Calculated properties

ZrAl₃ (#139), Al lattice sites left vacant at random, D0₂₃-type, 2.9 in every 100 lattice sites, corresponding to 4% of the aluminum sites by PBEsol -> density of states at the Fermi level 0.31 states/(eV atom)
(0001)-oriented wurtzite Al₀.₇₅Sc₀.₂₅N between short-circuited silicon-terminated CoSi₂(111) electrodes, 8 cation planes thick, ordered alloy with zigzag chains of the rarer cation, fluorite-type CoSi2 strained to fit the film, abrupt single-domain model, planes counted from the interface that the polarization points away from by r2SCAN+rVV10 (remark: not checked against measurements; an electrode reconstructed) -> g(E_F) for cation layer 1 0.0035 per eV per cation, g(E_F) for cation layer 2 0.00030 per eV per cation, g(E_F) for cation layer 3 3.5e-05 per eV per cation, g(E_F) for cation layer 4 9.8e-06 per eV per cation, g(E_F) for cation layer 5 6.6e-05 per eV per cation, g(E_F) for cation layer 6 0.00045 per eV per cation
polar o-Hf₀.₅Zr₀.₅O₂ with 3.12% of the cations replaced by Co and 1.56% of the O sites left vacant as compensation, at zero stress, one Zr₁₆Hf₁₅CoO₆₃ SQS realization, spatially uniform switching, roles of polar and spacer layers exchanged by PBEsol (remark: not checked against measurements) -> energy barrier for polarization reversal 54.5 meV per formula unit, total energy change on polarization reversal with the dopant configuration frozen 19.6 meV per formula unit, P_s = ΔP/2 along the c axis 51.0 μC/cm2
gas-phase reaction cyclo[C(CH3)(SiH3)CHCHCHCH] → cyclo[CH(CH3)CHCHCHCH] + SiH2 by rev-vdW-DF2//ωB97M-V (remark: the same calculation in ωB97M-V missed its lab check on main-group barriers; the saddle lies below the separated products) -> single-step activation enthalpy at 298 K 240.2 kJ/mol
GaInZnO₄ (#160), substitutional selenium on the oxygen site, ordered model, O site with 1 Ga and 3 Zn neighbors, q = 0 by HSE06 (partly with r2SCAN force constants) + T-matrix (remark: not checked against measurements; the real, disordered material conducts heat much less well) -> frequency of resonant phonon scattering 2.2 THz
gas-phase reaction Pd(allyl)(hfac) → Pd(allyl) + hfac, hfac: hexafluoroacetylacetonato by r2SCAN-D4//PBE0-D3(BJ) (remark: not checked against measurements) -> bond strength as the dissociation enthalpy at T = 298 K 435.3 kJ/mol
single In atom on freestanding pristine monolayer PtSe₂ in the 1T phase by RPBE on r2SCAN+rVV10 geometries (remark: not checked against measurements) -> cross-layer diffusion barrier from the global-minimum site 1.99 eV
amorphous HfO₂ with 6.7×10¹⁴ OH/cm², reaction BuCCH → C6H9* + H* (by C-H scission; BuCCH = 1-hexyne), 1.19 nm² supercell by HSE06-D3(BJ)//r2SCAN+rVV10 (remark: r2SCAN+rVV10 missed its lab check on barriers; one patch of a glass that a learned potential made) -> barrier height measured from the adsorbed state 1.08 eV, E_TS relative to the separated reactants -0.06 eV
H₂* dissociation into 2 H* on the Al/Ni-terminated NiAl(110) surface by RPBE//rev-vdW-DF2 (remark: DFT didn't follow the whole path) -> activation energy (E_a) relative to the adsorbed reactant state 0.38 eV, saddle-point energy with respect to the gaseous reactant 0.39 eV
GaNi₂Y₂ (#71), r2SCAN-relaxed structure, a < b < c by HSE06 + Boltzmann transport with a constant relaxation time (remark: the same calculation in r2SCAN missed its lab check on Hall coefficients for a constant mean free path; a component's sign depends on the scattering that is assumed; so anisotropic that a polycrystal's value can lie far from the mean) -> ordinary low-field Hall coefficient R_H for B ∥ a at 295 K (negative for electrons) -4.04 ×10⁻¹⁰ m³/C, 295 K ordinary Hall coeff. (low field, B along b, − for electrons, + for holes) 3.91 ×10⁻¹⁰ m³/C, weak-field ordinary Hall constant at 295 K for a c-axis field (positive if hole-like) 3.43 ×10⁻¹⁰ m³/C, direction-averaged ordinary low-field Hall coefficient R_H at 295 K (negative for electrons) 1.10 ×10⁻¹⁰ m³/C
the reaction SiH2N(C(CH3)(NCH3))(CH3)* → SiHN(C(CH3)(NCH3))(CH3)* + H* on Ni(111) by r2SCAN+rVV10//rev-vdW-DF2 (remark: the same calculation in rev-vdW-DF2 missed its lab check) -> activation energy (E_a) relative to the adsorbed reactant state 0.11 eV
slab model of the antipolar orthorhombic Pbca ZrO₂ (011) surface (free-standing, 8 cation layers), indexed with a = 10.1 Å, b = 5.3 Å, c = 5.1 Å, coverage of 6 H₂O per 74 Å² on each surface by r2SCAN+rVV10 (remark: the same calculation in HSE06 missed its lab check; sensitive to the arrangement of H; the k-mesh can miss a band edge) -> E_vac − E_VBM(bulk) averaged over both surfaces 6.00 eV
MgO, interstitial fluorine, using elemental reference phases for the atomic chemical potentials by rev-vdW-DF2 with HSE06 band edges (remark: a lower state may be missing; not checked against measurements) -> defect formation energy with E_F halfway between the VBM and CBM 1.67 eV, equilibrium charge state for a mid-gap Fermi level -1 e
dissociation of CrCl⁻ into Cr and Cl⁻ in the gas phase by ωB97M-V//ωB97X-D3(BJ) (remark: not checked against measurements; a ground state's spin is unsure) -> dissociation energy at 0 K 1.38 eV
Al-doped, O-deficient tetragonal HfO₂ (P42/nmc) with Al on 12.5% of cation sites and compensating vacancies on 3.12% of O sites, film constrained in plane to the (001) net of the polar phase, biaxially strained by -2%, own lowest-energy orientation, alloy modeled by one Hf₂₈Al₄O₆₂ SQS by LDA (remark: not checked against measurements; the tetragonal cell is distorted, and is tetragonal only on average) -> smallest of the three pseudocubic lattice parameters 4.838 Å, intermediate edge length of the pseudocubic cell 5.079 Å, longest pseudocubic lattice parameter 5.156 Å
rutile SnO2 (P42/mnm), vacancy of O next to a vacancy of O, charge +2 by r2SCAN (remark: the vacancy's electrons may be shared out unevenly) -> average partial charge from Bader analysis of 2 tin atoms 1.6 Å away from the defect center 1.91 e, average partial charge from Bader analysis of 4 oxygen atoms 2.6 Å away from the defect center -1.26 e, average partial charge from Bader analysis of 2 tin atoms 3.6 Å away from the defect center 2.46 e, average partial charge from Bader analysis of 8 oxygen atoms 3.9 Å away from the defect center -1.27 e